First-principles data

We ran r²SCAN on BaPbTi<sub>2</sub>O<sub>6</sub> [I4mm, tetragonal] and found that its volume is 13 Å³ per atom.
We ran r²SCAN on a neutral Si vacancy (site 1 of 4) in Sn2Si4C5Ge [P3m1] (36-atom cell) and found that its density of states within about 0.4 eV of the Fermi level is 0.045 states/eV per atom.
When a (110)-oriented PdNiGeSi surface [Pmm2, orthorhombic] (7.1 Å thick film) is calculated with GGA-PBE, the work function is 4.7 eV.
When a substitutional antimony impurity at the cadmium site in hexagonal cesium cadmium bromide (1 in every 6 substituted) is calculated with PET-OMat-S (machine-learned potential), the substitution energy is 1.7 eV.
We ran BLYP on a (010)-oriented FeNiB<sub>2</sub> surface [Amm2, orthorhombic] (8.4 Å thick film) (remark: doubtful: it includes the strain energy of another functional's geometry) and found that its surface energy is 2.2 J/m².
We ran WC on Ga2LuScO6 [Cm] and found that its electron effective mass is 0.34 electron masses.
When NaAlSi [P4/nmm] (under +0.75% of biaxial strain in the (001) plane) is calculated with BLYP, the density of states within about 0.4 eV of the Fermi level is 0.138 states/eV per atom.
We ran GFN1-xTB (tight binding) on Al6P2NAs3 [P31m] and found that its transverse speed of sound in a polycrystal is 3.111 km/s and its elastic Debye temperature is 383.9 K.
We ran GGA-PBE on Hf<sub>5</sub>CP<sub>3</sub>N [Cm, monoclinic] and found that its volume is 16 Å³ per atom.
Experimentally, undoped H2O (ice, P63/mmc) has an optical gap of 7.4 eV (ultraviolet absorption edge). When a substitutional nitrogen impurity at the oxygen site in ice VIII (water) (N doping level: 25%) is calculated with PBE0@PBE (remark: doubtful), the theoretical widest gap near the Fermi level is 4.657 eV.
We ran GGA-PBE on Sn<sub>2</sub>SiGe<sub>3</sub> [P3m1, trigonal] and found that its density of states within about 0.4 eV of the Fermi level is 0.085 states/eV per atom.
We ran GGA-PBE on a neutral missing tantalum atom in alpha-tantalum hemicarbide [P-3m1, trigonal] (supercell size: 27 atoms) and found that its density of states within about 0.4 eV of the Fermi level is 0.377 states/eV per atom.